First-principles data

formula & symmetry & functional & bulk modulus [GPa] \\
\hline
Ga$_{2}$NiLa & Cmcm & DFT-r2SCAN & 87 \\
InNiZrLi & F$\bar{4}$3m & DFT-r2SCAN & 112 \\
Pd$_{2}$K$_{2}$Ge & Immm & DFT-r2SCAN & 37 \\
La2GeTe & R-3m & r2SCAN+rVV10 & 57 \\